First-principles data

Ta3Mo3C4(110) slab (space group P4mm, no. 99), 6.6 Å thick | r²SCAN+SOC | work function Φ 4.0 eV
PtZnIn(110) slab (space group F-43m, no. 216), 6.5 Å thick | r²SCAN+SOC | work function Φ 4.3 eV
MoVS3Se, I(S) (site 2 of 3) in a sheet, 5.56% I doping | r²SCAN (remark: doubtful) | work function Φ 6.0 eV
HT-TiPtGe(010) slab (space group Pnma, no. 62), 3.9 Å thick | r²SCAN+SOC | work function Φ 4.5 eV
TiNbMo4(010) slab (space group Cmmm, no. 65), 14.3 Å thick | r²SCAN+SOC | work function Φ 3.9 eV
Ti2MoAl, (110) surface slab, ~14 Å thick, outermost Ti replaced by Ta | GGA-PBEsol | work function Φ 5.0 eV
Ti5Mn4Cu (space group P4/mmm), (110) surface, 4.2 Å film | GGA-PBEsol | work function Φ 4.3 eV
CoPdNi2(11-20) slab (space group P-6m2, no. 187), 3.8 Å thick | HSE | work function Φ 4.3 eV
Sc6SiSe5, (010) surface slab, ~12 Å slab cut parallel to the {110} planes of the cubic parent structure | HSE | work function Φ 2.9 eV
Mg3IrAu2(101) slab (space group P4/mmm, no. 123), 15.0 Å thick | r²SCAN+SOC | work function Φ 4.0 eV
ZrNi2Al5(100) slab (space group I4/mmm, no. 139), 8.0 Å thick | HSE | work function Φ 4.4 eV
Sc4Ir3Ag(11-20) slab (space group R-3m, no. 166), 6.8 Å thick | HSE | work function Φ 3.9 eV
NbNi3, (001) surface slab, thickness: approx. 14 Å | HSE | work function Φ 4.2 eV
Fe2Pt3Al(010) slab (space group Cmmm, no. 65), 11.7 Å thick | GGA-PBEsol | work function Φ 4.9 eV
Po (space group R-3m), (0001) surface, 12.6 Å film | LDA | work function Φ 4.6 eV
MoCo2Pt, (100) surface slab, ~7 Å thick, outermost Co replaced by Ir | HSE (remark: doubtful) | work function Φ 5.2 eV
Ba2PtNi(11-20) slab (space group R3m, no. 160), 4.3 Å thick | HSE (remark: doubtful) | work function Φ 2.6 eV
ScAuCuGa(110) slab (space group F-43m, no. 216), 11.2 Å thick | GGA-PBEsol | work function Φ 4.1 eV
TiMo4(0001) slab (space group R-3m, no. 166), 13.6 Å thick | GGA-PBEsol | work function Φ 4.0 eV
Pd5Ag2(001) slab (space group C2/c, no. 15), 10.7 Å thick | r²SCAN | work function Φ 4.7 eV
PdCuGa, (100) film, about 8 Å thick, with Pt for the outermost Cu | r²SCAN | work function Φ 4.8 eV
MoZn3(0001) slab (space group P63/mmc, no. 194), 15.5 Å thick | HSEsol | work function Φ 4.6 eV
Co3Pt2Al(110) slab (space group P4/mmm, no. 123), 7.6 Å thick | r²SCAN | work function Φ 4.8 eV
Ba6Mg2In(100) slab (space group Fmmm, no. 69), 12.1 Å thick | vdW-DF | work function Φ 1.2 eV
Ti2ZrMoTe8, two-dimensional crystal | r²SCAN | work function Φ 5.0 eV
Nb2In5(100) slab (space group P4/mbm, no. 127), 15.0 Å thick | OFR2 | work function Φ 4.1 eV
Ti4RhCo(110) slab (space group P4/mmm, no. 123), 8.5 Å thick | GGA-PBEsol | work function Φ 4.1 eV
YbAg2Si2(100) slab (space group I4/mmm, no. 139), 4.1 Å thick | GGA-PBEsol | work function Φ 4.1 eV
NaSr3Sb2H(100) slab (space group Immm, no. 71), 11.8 Å thick | GGA-PBEsol | work function Φ 3.3 eV
TiNbMnRu, (110) surface slab, ~9 Å thick, outermost Mn replaced by Re | r²SCAN | work function Φ 4.7 eV
Ta2WMo6(001) slab (space group C2/m, no. 12), 9.8 Å thick | r²SCAN | work function Φ 3.7 eV
HfAu2Zn(110) slab (space group Fm-3m, no. 225), 9.2 Å thick | r²SCAN+SOC | work function Φ 4.6 eV